DFT results

crystal & symmetry & system & functional & formation energy with Fermi level in mid gap [eV] \\
\hline
BaRh2Si9 & C2/c & In on Si's site, site 8f at 0.0 0.34 0.52, in the growth that favours it most & r2SCAN with HSE06 band edges & 1.53 \\
chalcopyrite ZnSiSb$_2$ & - & P incorporated on the Si sublattice ($\mathrm{P_{Si}}$), growth conditions most conducive to defect formation & r2SCAN+rVV10 with HSE06 band edges & 1.60 \\